Calculated properties

monoclinic AgAuEu [C2/m, No. 12] by SevenNet-l3i5 (machine-learned potential) -> incompressibility 55 GPa